Within HSE06 (relaxed in HSE06), a +2 charged peroxide defect (self-trapped holes) in amorphous In2O3 (on atoms at most a few Å from an O site at the VB maximum, starting In–O bond distances 2.03/2.07/2.07 Å) (remark: a learned potential made the glass; not checked against measurements, and a related check on crystals missed; one site in one model) is found to have an effective U parameter (correlation energy) of -0.89 eV.